Calculated properties

Pt2Mo2NbW3 (I2_12_12_1); GGA-PBEsol; mean bond length at the Nb site for 12-fold coordination: 2.808 angstrom
scheelite VDyO4; sX-LDA (remark: doubtful); magnetization M: 0.83 Bohr magnetons per atom
AgAu2Ba8P (P2/m), neutral interstitial nitrogen atom, 24 atoms per supercell; GGA-PBEsol; density of states N(E) averaged over approximately EF ± 0.4 eV: 0.764 states/eV per atom
Pd8Te7Cl (P-3m1), dopants far apart; HSE06 hybrid DFT; density of states N(E) averaged over approximately EF ± 0.4 eV: 0.410 states/eV per atom
Ga6Au3Sr2 (P-62m), (10-10)-oriented surface, thickness t = 6.8 Å; HISS; density of states N(E) averaged over approximately EF ± 0.2 eV: 0.305 states/eV per atom
Fe3Ca3Si2SbO14 (P321), neutral antimony-on-iron antisite defect, 46 atoms per supercell; r2SCAN meta-GGA (remark: not the ground state); mean outward NN displacement Δr around the defect: 0.002 angstrom; maximum host-atom displacement Δr_max: 0.504 angstrom
FeSr2BaO5 (Immm), (010)-oriented surface, thickness t = 11.7 Å; HSE06 hybrid DFT; magnetization M: 0.44 Bohr magnetons per atom
ReMoS3Te (Pmn2_1), ultrathin sheet, 4 ML; HSE06+D3(BJ) (remark: doubtful); E_vac − EF: 4.43 eV
CuTa2O6 (Imm2); SevenNet-l3i5+D3(BJ) (machine-learned potential); ΔHf: -2.24 eV/atom
ordered Si0.5Sn0.5 (I2_13), (001)-oriented surface, 10.7-Å-thick slab passivated with hydrogen; r2SCAN meta-GGA; nucleus-to-nucleus film thickness excluding hydrogen atoms: 8.909 angstrom; shortest distance between non-H atoms: 2.380 angstrom
InAuPdY (F-43m), (110)-oriented surface, thickness t = 9.6 Å; HSE06 hybrid DFT; density of states N(E) averaged over approximately EF ± 0.2 eV: 0.503 states/eV per atom
FeLiCs2Cl6, (110)-oriented slab, approx. thickness 14 Å, F instead of the outermost Cl; GGA-PBEsol; conduction band minimum below the vacuum level: 5.39 eV
NbTi2Ge6 (C222), (001)-oriented surface, thickness t = 6.7 Å; r2SCAN meta-GGA; surface energy: 1.68 J m-2
ZnCaP (C2/m), (001)-oriented surface, thickness t = 6.3 Å; PBEsol+D3(BJ); conduction band minimum below the vacuum level: 2.21 eV
SnGeSi5C (I-4); PET-MAD-S 1.6 (machine-learned potential); Debye temperature from elastic constants: 508.6 K
Ca2Mg3Ir (P63/mmc); GGA-PBEsol (remark: without LO-TO splitting); highest Γ-point phonon frequency: 366 cm-1
Hf4Fe (I4/m), (100) surface, 3.8 Å film; GGA-PBEsol; surface energy: 2.18 J m-2
ZnCd4S3Se2 (Cm); HSE03; calculated min. direct gap: 1.641 eV
NiTiSrAs2 (I-4m2); PBEsol+DMFT; maximum dynamically screened moment of a d shell in the paramagnetic state: 0.085 μ_B; largest unscreened (instantaneous) d-shell local moment: 1.616 μ_B; effective mass enhancement: 1.324
Ga3IrMg3Ge2 (P-62m); GGA-PBEsol (remark: without LO-TO splitting); highest Γ-point phonon frequency: 238 cm-1
Y2S2Se (Immm), (010)-oriented surface, thickness t = 10.7 Å; SevenNet-l3i5 (machine-learned potential); surface energy: 0.41 J m-2
Bi2BaO4 (R-3m), ultrathin sheet, 2 ML; r2SCAN+D3(BJ); ionization energy: 4.67 eV
FeCo5Ni12 (Cmmm), neutral Fe-on-Co antisite (site 2 of 3), 36-atom cell, from the pure elements; MACE-MPA-0 (machine-learned potential); formation energy E_f: -0.22 eV
La3Pt9ZnB2 (P-3m1), C substituting for B, 1 in 4; r2SCAN+SOC; density of states N(E) averaged over approximately EF ± 0.4 eV: 0.241 states/eV per atom
Tl2TeCl2Br4 (C2/m), (110)-oriented surface, thickness t = 11.9 Å; HSE06 hybrid DFT; ionization energy: 6.96 eV
Mo2ReSSe5 (Cm), sheet, 1 layer; HSE06+D3(BJ); calculated bandgap: 0.00 eV
Ni3Pt2 (I4/mmm), (110)-oriented surface, thickness t = 5.7 Å; HSE06 hybrid DFT (remark: doubtful: the cells may be in different spin or electronic states, so their differences needn't come from the stated change); density of states N(E) averaged over approximately EF ± 0.2 eV: 0.302 states/eV per atom; spin polarization near EF: -27.58 %; max. atomic spin moment ms: 1.320 μ_B
HfTa2WSi2 (Fmm2), neutral Hf-on-W antisite, 36-atom cell; HISS; density of states N(E) averaged over approximately EF ± 0.4 eV: 0.408 states/eV per atom
BiTe2Br4 (P-1), ultrathin sheet, 2 ML; SCAN+rVV10; ionization energy: 6.82 eV
CuSr2O3 (Immm), vanadium at the strontium position, 1 of 10 replaced; r2SCAN meta-GGA; spin polarization near EF: -48.73 %; net μ_spin per cell: 2 μ_B; max. atomic spin moment ms: 0.504 μ_B
Nb8Ge (Fmmm), (010)-oriented surface, thickness t = 9.7 Å; r2SCAN meta-GGA; mean nearest-neighbor separation: 2.750 angstrom; film thickness t from the outermost nuclear positions: 8.041 angstrom; shortest interatomic distance: 2.731 angstrom
FeSb2Se4 (P-1), arsenic at the selenium position (site 2 of 4), 1 of 16 replaced; GGA-PBEsol (remark: not the ground state); lattice parameter a: 3.851 angstrom; b-axis lattice constant: 6.549 angstrom; cell parameter along the c axis: 13.56 angstrom; avg. dopant–NN distance: 2.383 angstrom; per-atom volume change ΔV/V0: -0.967 %